With rev-vdW-DF2, we obtain for ZrV2B6 (P6/mmm, hexagonal) (same cell size and shape as NbV2B6) an average DOS within approximately ±0.2 eV of the Fermi level of 0.353 states/eV per atom.
With rVV10, we obtain for MgFePt2 (P4/mmm, tetragonal) a single-crystal elastic constant C12 of 73.81 GPa, a single-crystal elastic constant C13 of 120.5 GPa, a single-crystal elastic constant C33 of 210.7 GPa, a single-crystal elastic constant C44 of 89.94 GPa, a maximum atom-resolved spin moment of 3.076 μB and a VRH Poisson's ratio of 0.294.
With WC, we obtain for MgCuZn2 (I-4m2, tetragonal) an average DOS within approximately ±0.2 eV of the Fermi level of 0.247 states/eV per atom and a Fermi-surface average of vF of 11.30 10⁵ m/s.
With DFT (r2SCAN), we obtain for CdHg2ZnTe4 (Amm2) an average volume per atom of 33.6 Å3/atom.
With DFT (r2SCAN), we obtain for Zn3CdSSe2Te (P1) (remark: without LO-TO splitting) an ω_max(Γ) of 288 1/cm.
With AM05, we obtain for BaCa (P4/mmm, tetragonal) an average volume per atom of 51.2 Å3/atom.
Calculations on Au2ZnSiTe4 (I-4, tetragonal) with hybrid DFT (HSE06) yield a heat of formation of -0.21 eV per atom.
In the lab, ZnIn2Se4 (I-4) shows a smallest direct gap of 1.82 eV (thiogallate, 300 K, optical). With DFT-PBEsol, we obtain for zinc indium selenide (ZnIn2Se4) (I-4, tetragonal) a theoretical smallest direct gap of 0.927 eV.
Calculations on chalcopyrite zinc silicon nitride ((110)-plane biaxial strain: +1%) with PET-OMat-S (machine-learned potential) yield an average volume per atom of 10.7 Å3/atom.
Calculations on Sc2AuIn (P4/mmm) (at 2 GPa) with DFT (r2SCAN) yield a minimum optical phonon frequency ω_min at the Γ point (imaginary modes negative) of 74.02 1/cm.
Calculations on TiMoZnAl (Pmmm, orthorhombic) (same cell size and shape as TiMoAuAl) with DFT-PBEsol yield a theoretical band gap of 0.00 eV.
Calculations on LaPd2Au4 (I4/mmm, tetragonal) with PET-MAD-S 1.6 (machine-learned potential) (remark: without LO-TO splitting) yield an ω_max(Γ) of 207 1/cm.
With DFT-PBEsol, we obtain for Rb2AuCuSe2 (C2/m, monoclinic) (+2% [100] uniaxial strain) a strain energy Es of 1.091 meV/atom and a stress along the uniaxial loading direction (positive for tension) of 0.513 GPa.
With DFT-PBEsol, we obtain for Ni6Ga4MgAl (I4/mmm, tetragonal) (remark: without LO-TO splitting) an ω_max(Γ) of 343 1/cm.
With DFT (LDA), we obtain for Hf5Pt3 (P-4m2, tetragonal) (+2% [001] uniaxial strain) an average volume per atom of 17.9 Å3/atom.
Calculations on MgZrZn (P4/nmm, tetragonal) ((001)-plane biaxial strain: +1.2%) with hybrid DFT (HSE06) (remark: without LO-TO splitting) yield an ω_max(Γ) of 233 1/cm.